When tetragonal TiPt2Ni (P4/mmm) (constrained to the ZrPt2Ni lattice) is calculated with r²SCAN, the mean nearest-neighbour distance is 2.777 Å and the ⟨d⟩ from the Ti site to its 12 NNs is 2.782 Å.
We ran SCAN on tetragonal CaSnTe2 (P4/mmm) (remark: doubtful: the gap is so narrow that the bands may be inverted) and found that its effective mass of electrons is 0.08 m₀.
We ran GGA-PBEsol on monoclinic Al4NP3 (Cm) and found that its longitudinal wave velocity of the polycrystalline aggregate is 8.156 km s⁻¹, its vt (polycrystal) is 4.517 km s⁻¹ and its Debye temperature derived from elastic moduli is 577.6 K.
We ran r²SCAN on trigonal BaLuO6Cl (P312) (remark: without LO-TO splitting) and found that its highest Γ-point phonon frequency is 683 cm⁻¹.
We ran rVV10 on monoclinic FeC2N2S2 (C2/m) (remark: not the ground state) and found that its magnetic moment is 0.57 Bohr magnetons per atom.
When stannite-type Cu2ZnGeSe4 (uniaxial strain ∥ [100]: -1.2%) is calculated with PBEsol0, the calculated band-gap energy is 1.55 eV. When unstrained Cu2ZnGeSe4 (tetragonal) is measured, the band gap is 1.63 eV.
When tetragonal GaIn4N5 (I-4m2) is calculated with r2SCAN+rVV10, the formation energy is -0.22 eV atom⁻¹.
When geikielite (MgTiO3) (R-3) is calculated with HSE, the calculated band-gap energy is 5.37 eV. Experimentally, it has a band gap of 3.7 eV (geikielite).
When rhombohedral KBiTe2 (R-3m) is calculated with r²SCAN, the volume per atom is 37.2 Å³/atom.
When tetragonal TaCoPtZn (I-4m2) is calculated with r²SCAN, the calculated band-gap energy is 0.00 eV.
We ran r²SCAN on orthorhombic Y2InTaO7 (Ama2) (remark: doubtful) and found that its direction-averaged hole mass mh (harmonic mean) is 2.193 m₀.
We ran PBEsol+D3(BJ) on tetragonal Rb2HgGeSe4 (I-42m) (-1.5% equibiaxial strain in (100)) and found that its calculated smallest direct gap is 1.500 eV.
We ran r²SCAN on monoclinic TlZnInI2Br4 (C2) and found that its direction-averaged hole mass mh (harmonic mean) is 0.803 m₀.
When TaZr2TiN4 (Cmmm) is calculated with HSE, the calculated band-gap energy is 0.00 eV.
When La3LuS4TeSe (P1) is calculated with r²SCAN, the highest Gamma-point phonon wavenumber of the calculated cell is 304.8 cm⁻¹ and the mixing energy relative to Lu4S4TeSe and La4S4TeSe in the C2/m structure is 22.66 meV per atom.
We ran HSE on LaYIrPd (F-43m) and found that its calculated band-gap energy is 0.00 eV.
When HRhS2 (Pmn21) (-2% biaxial strain in the (010) plane) is calculated with rVV10, the calculated smallest direct gap is 0.460 eV.
When orthorhombic PtNiB2 (Pmn2_1) is calculated with vdW-DF2, the volume per atom is 10.9 Å³/atom.
When orthorhombic RbHS (Cmcm) (at 6 gigapascals) is calculated with AM05 (remark: without LO-TO splitting), the highest Γ-point phonon frequency is 2601 cm⁻¹.
We ran r²SCAN on A15 Cr3Si and found that its formation energy is -0.16 eV atom⁻¹. When Cr3Si (Pm-3n) is measured, the formation enthalpy is -30 kcal/mol (298 K).
When orthorhombic Ba3CdO4 (Cmmm) is calculated with GGA-PBEsol, the B0 is 63 GPa.
We ran MS2 on orthorhombic CaPbHf2O6 (Imm2) (remark: doubtful: it includes the strain energy of another functional's geometry) and found that its formation energy is -3.12 eV atom⁻¹.
We ran r²SCAN on Cd5S3Se2 (I-4m2) (+2% uniaxial strain along [001], other dimensions held) and found that its min. optical phonon freq. at Γ (imag. as negative) is 37.25 cm⁻¹.
When orthorhombic InB4P5 (Imm2) is calculated with HSE (remark: doubtful), the calculated band-gap energy is 0.28 eV.
We ran SevenNet-l3i5 (machine-learned potential) on orthorhombic YPdAl2 (Cmcm) and found that its G_Hill is 28.93 GPa, its VRH-averaged elastic modulus E is 78.90 GPa, its Hill-averaged Poisson ratio is 0.364, its longitudinal wave velocity of the polycrystalline aggregate is 5.000 km s⁻¹, its vt (polycrystal) is 2.314 km s⁻¹ and its Debye temperature derived from elastic moduli is 290.0 K.
When tetragonal Ta4WTi (P4/mmm) is calculated with MS-PBEl, the density of states within about 0.2 eV of the Fermi energy is 1.440 states/eV per atom.
We ran r2SCANh on Ga3AlAs4 (Amm2) and found that its calculated band-gap energy is 1.69 eV. In the lab, Ga0.75Al0.25As (alloy, F-43m) shows a band gap of 1.81 eV (film, 300 K, direct, reflectivity).
We ran GGA-PBEsol on rhombohedral FeAlH6 (R-3) and found that its mass density is 2.814 g/cc, its mean nearest-neighbour distance is 1.591 Å, its a-axis lattice constant is 4.158 Å, its cell length c is 10.51 Å and its ⟨d⟩ from the Fe site to its 6 NNs is 1.565 Å.
We ran GGA-PBEsol on MgLu2O4 (Fd-3m) and found that its formation energy is -3.25 eV atom⁻¹.
We ran rVV10 on trigonal ZrReSeTe3 (P3m1) (remark: without LO-TO splitting) and found that its highest Γ-point phonon frequency is 241 cm⁻¹.
When Al3GaSnSb2Te (Cm) is calculated with HSE, the formation energy is -0.23 eV atom⁻¹.
We ran GGA-PBEsol on RuGaGe (F-43m) and found that its volume per atom is 16.6 Å³/atom.